Calculated properties

compound  space group  case  method  remark  result
a-SiC:H with 42 at.% H (modeled as Si₄₀C₄₄H₆₀)  -  one HF molecule  r²SCAN on r²SCAN+rVV10 geometries  not checked against measurements; the glass is a bond-switching model  solution energy at the lowest site (from the free gas, negative if bound, median over 5 cells) -0.31 eV
Σ5 (001) twist grain boundary in C11b WSi2  -  -  DFT (r2SCAN)  a lower structure may exist  radius of the largest interstitial hole, to the nearest nucleus 2.16 Å
strained Si₀.₇₅Ge₀.₂₅(001)-(2×1):H, lattice-matched in plane to Si (−1.0%), with the reaction site excluded from the H coverage  -  reaction Ge2H6(g) → GeH3* + GeH3* (dissociative adsorption; GeH3 goes to the Ge atom and GeH3 to the Si atom) at the two atoms of one dimer (bare Si and bare Ge), 2.36 nm² cell  transition-state theory on ωB97M-V//r²SCAN+rVV10  r2SCAN+rVV10 missed its lab check on barriers; one random arrangement of the alloy  log10 of the rate of crossing the barrier in s⁻¹ (from the gas at 1 Torr, per free site, 400 °C) -0.9; log10 of the rate of crossing the barrier in s⁻¹ (from the gas at 1 Torr, per free site, 600 °C) -0.3; log10 of the rate of crossing the barrier in s⁻¹ (from the gas at 1 Torr, per free site, 800 °C) 0.2; log10 of the rate of crossing the barrier in s⁻¹ (from the gas at 1 Torr, per free site, 1000 °C) 0.5; log10 of the rate constant of crossing the barrier in s⁻¹ (from the adsorbed state, 400 °C) 5.4; log10 of the rate constant of crossing the barrier in s⁻¹ (from the adsorbed state, 600 °C) 7.1
aqueous cleavage of the Si-O bond of Si(OPO(OH)2)(OSiH3)2-OSiH3 (a cluster model of SiO2) by HF2⁻  -  3 further explicit waters, etchant at 1 mol/L, associative path  r²SCAN-D4/SMD//B3LYP-D4  this method missed its lab check; the change with temperature is unreliable  log10 of the Eyring rate per bond in s⁻¹ (80 °C, 1 mol/L of etchant) 8.7
regular network Ga-O bond near the interface of a-InGaZnO₄ with an a-HfO₂ overlayer  -  1.4 Å into the amorphous InGaZnO4 from interface 1, total charge 0, reaction: among the atoms of Ga-O + HF, a step that breaks Ga-O, In-O, In-O, In-O, In-F, In-O, In-O, Zn-O, Zn-O, O-Hf, O-Hf and Hf-O and forms Ga-F, Ga-O, Ga-O, Ga-O, In-O, In-O, In-O, In-O, Zn-O, O-Hf, Hf-O, Hf-O and Hf-H  r²SCAN+rVV10 + transition-state theory with a kT/h prefactor  one path at one site in one model; a more direct path may be much lower; may include a change elsewhere in the stack; not checked against measurements  log10 of the zero-point-corrected forward rate per second (at 125 °C) -3.9; log10 of the zero-point-corrected forward rate per second (at 400 °C) 3.2; log10 of the zero-point-corrected reverse rate per second (at 125 °C) 10.6; log10 of the zero-point-corrected reverse rate per second (at 400 °C) 11.8
amorphous In-Zn oxide (In:Zn = 5:1)  -  O atom (neighbours Zn at 1.99 Å (which has 4 O), In at 2.15 Å (6 O), In at 2.20 Å (5 O), In at 2.31 Å (6 O); 2.74 Å from the defect) at an O vacancy holding two H (charge +1; as two H on metals; the missing O was bonded to 4 In and 1 Zn; nearest metals Zn at 1.9 Å, In at 2.4 Å, In at 2.6 Å, In at 2.8 Å and In at 2.8 Å)  DFT (r2SCAN)  a learned potential made the glass; the structure isn't a minimum in HSE06; this form is never the stable one in HSE06  net s spin on the atom (in its PAW sphere) 0.002 electrons; net p spin on the atom (in its PAW sphere) 0.051 electrons
methyl-terminated amorphous SiO₂ with residual OH (2.8 Si-CH₃ and 1.4 OH per nm²), a model of SiOCH  -  reaction O-H* + Ru(dmpd)2 → O-Ru(dmpd)* + Hdmpd (Ru(dmpd)2 = bis(2,4-dimethylpentadienyl)ruthenium) at a full inhibitor layer of acetic acid (bound by AcOH + OH* → C2H3O2* + H2O; 0.7 per nm²), 1.45 nm² cell  r²SCAN+rVV10  not checked against measurements; a higher saddle may lie on the way; from a constrained structure, not a true saddle; one patch of a glass that a learned potential made; the slab may have a lower form; the true top may be higher  transition-state energy (relative to the separated reactants) 2.00 eV; activation barrier (from the adsorbed state) 2.63 eV; shift of the transition-state energy by the inhibitor (inhibited less uninhibited surface, each at its best site) 1.58 eV
polar orthorhombic (Pca21) ZrO2 with Sc on 6.25% of the cation sites and compensating vacancies on 1.56% of the O sites  -  (001) film at +3% biaxial strain, one quasi-random Zr30Sc2O63 cell  r²SCAN+rVV10  not checked against measurements  mean static permittivity (at fixed strain) 28.7; static permittivity normal to the film (at fixed strain) 30.3; mean optical permittivity 4.98; static permittivity along the long axis a (at fixed strain) 22.3; static permittivity along b (at fixed strain) 33.5; static permittivity along the polar axis c (at fixed strain) 30.3
reaction MoOF₃(g) → MoOF₂(g) + F(g)  -  -  B2GP-PLYP-D3(BJ)//ωB97X-D3(BJ)  not checked against measurements  bond dissociation energy at 0 K 4.68 eV
rutile germanium oxide  P4₂/mnm  As_Ge-Vac_O, in its lowest form at each charge  hybrid DFT (HSE06)  its two charges lie on unlike sites or axes; not checked against measurements  transition level above valence band (+1/-1) 3.65 eV; pressure coefficient of the transition level's height above the valence band (+1/-1) 8 meV/GPa; pressure coefficient of the transition level's depth below the conduction band (+1/-1) 44 meV/GPa
amorphous In-Ga-Zn oxide (In:Ga:Zn = 4:1:1)  -  Zn atom (neighbours O at 1.87, 1.90, 2.00 and 2.11 Å; nearest metal In at 2.90 Å), defect-free, quenched sample 1  DFT (r2SCAN)  not checked against measurements; a learned potential made the glass  initial-state Zn 1s binding-energy shift (relative to its element's mean in the defect-free film) 0.20 eV
rhombohedral perovskite lanthanum aluminum oxide  -  Vac_O, in its lowest form at each charge  hybrid DFT (HSE06)  not checked against measurements  transition level above valence band (+2/+1) 3.52 eV
OH-terminated amorphous MoO₃ (4.1 groups/nm², a model for natively oxidized Mo) relative to OH-terminated amorphous SiO₂ (4.1 groups/nm²)  -  initial uptake of bis(cyclopentadienyl)dihydridomolybdenum with no inhibitor, precursor at 10 Pa  transition-state theory on r²SCAN+rVV10 (no better than guessing on published processes)  this method missed its lab check on sticking probabilities; first steps on ideal surfaces, not a film's selectivity; one patch of a glass that a learned potential made; the limits are for a further step that takes 1 s or no time; the slab has a lower form; this approach missed its lab check on selectivity; uptake on SiO2 may be too high; uptake on oxidised Mo is rough  lower limit of log10 of the uptake rate on oxidised Mo over that on SiO2 (150 °C) 0.0; lower limit of log10 of the uptake rate on oxidised Mo over that on SiO2 (250 °C) -6.0; lower limit of log10 of the uptake rate on oxidised Mo over that on SiO2 (350 °C) -5.4; upper limit of log10 of the uptake rate on oxidised Mo over that on SiO2 (150 °C) 7.5; upper limit of log10 of the uptake rate on oxidised Mo over that on SiO2 (250 °C) 6.9; upper limit of log10 of the uptake rate on oxidised Mo over that on SiO2 (350 °C) 6.5
AlSb  F-43m  interstitial Cu, in the growth that favours it most, with chemical potentials relative to the elements of -0.11 eV for Cu  r²SCAN+rVV10 with HSE06 band edges  a lower state may be missing; not checked against measurements  formation energy with Fermi level at valence band top (charge +1) 0.64 eV
cubic Mo₃Al  Pm3̄n  isolated [111] nanowire with a diameter of 0.6 nm, made, 16 atoms per repeat, as Al4Mo12, 300 K, current along the wire  RPBE on rescaled r²SCAN geometries  not checked against measurements; functionals differ widely on its moments; its moments gain little, and may vanish with more k-points  ballistic conductance 0.918 G₀; ballistic conductance per cross-sectional area 0.247 ×10¹⁵ S/m²; ratio to the bulk's ballistic conductance per area 0.492; ratio to the bulk's conductivity (at the same constant relaxation time) 0.166; share of the ballistic conductance in the majority spin channel 51 %
In-Ga-Zn oxide (amorphous, 4:2:3 metal atomic ratio)  -  O atom (bonded to 3 In and 1 Zn; 3.29 Å from the defect) at an O vacancy (charge 0; the missing O was bonded to 3 In and 1 Zn; nearest metals Zn at 1.8 Å, In at 2.1 Å, In at 2.6 Å, In at 2.7 Å and Ga at 3.1 Å)  DFT (r2SCAN)  not checked against measurements; a learned potential made the glass; with the core hole its sign may differ  initial-state O 1s binding-energy shift (relative to its element's mean in the defect-free film) 0.27 eV; initial-state O 1s binding-energy shift (relative to the same atom without the defect) 0.15 eV